Simulation summary

Compound  Symmetry  Theory  Result  lab value
CuVO3F  P-1  r2SCAN+U  volume per atom 10.9 Å³ per atom  -
Fe1 Ni3  P63/mmc  r²SCAN  magnetisation μ0M 1.41 T; spin polarization at the Fermi level -60 %  Fe1 Ni3 (Pm-3m): saturation magnetisation = 1.21 T (aged for maximum atomic ordering, approximate value)
As1 Rb1 Se3  P21  r2SCAN+rVV10 shifted to the HSE06 gap  refractive index for 589 nm light polarised parallel to the b-axis 2.80; refractive index at 589 nm at 21° to the c axis 2.93; n(589 nm) at 31° from the a axis 3.60  -
Ir6 Mn1 Mo1  P4/mmm  r²SCAN  CIELAB lightness L* 86; CIELAB a* 0.00; CIE b* 0.00; CIELAB chroma C* 0.00  -
Al2 Ca1 O6 Ti1  C2/c  r²SCAN  enthalpy of formation -3.29 eV/atom  -
NaAgGaCl5  C2/c  r2SCAN+rVV10  centroid of the occupied Cl 3p PDOS (E_VBM = 0) -2.31 eV  -
Cs3 Mn1 O4  Imm2  r2SCAN+U  band-gap shift per unit pressure -6.4 meV/GPa; calculated V(dE_g/dV) 0.17 eV; calculated slope of the minimum direct gap vs. ln(V/V0) 0.00 eV; log-log slope of magnetic moment versus volume 0.08; bulk modulus under hydrostatic loading 26.1 GPa  -
Mn2ZrF8  C2/m  HSE  calculated electronic band gap 5.56 eV  -
Pd1 Rb1 S4 V1  I4/mcm  r2SCAN+rVV10  volume per atom 27.8 Å³ per atom  -
Rh2 Y2 Zn3  C2/m  r²SCAN  Drude plasma frequency 3.86 eV; rms band velocity at the Fermi level 4.81 ×10⁵ m/s; ρ0λ product 16.6 ×10⁻¹⁶ Ω m²; ħω_p,min 3.42 eV; largest principal plasma frequency 4.49 eV; resistivity–mean free path product along the best axis 13.2 ×10⁻¹⁶ Ω m²  -
BaAg2SnSe4  I222  r2SCAN+rVV10 shifted to the HSE06 gap  refractive index extrapolated to infinite wavelength 2.66; optical permittivity ε_opt 7.08; refractive index at 589 nm 3.01; long-wavelength refractive-index anisotropy 0.213; birefringence at a wavelength of 589 nm 0.323; direct optical absorption onset E_onset at 1 μm⁻¹ 2.06 eV  -
thiourea (CH4N2S)  Pnma  HSE  calculated electronic band gap 4.43 eV  -